DFT results

[r²SCAN] Ag4ZnF7 (C2/m): mean Bader charge on silver atoms = 0.89 e, mean Bader charge on zinc atoms = 1.51 e, mean Bader charge on fluorine atoms = -0.73 e
[r²SCAN] CuRhLa (P-6m2, No. 187): mean Bader charge on lanthanum atoms = 1.54 e, mean Bader charge on rhodium atoms = -1.12 e, mean Bader charge on copper atoms = -0.42 e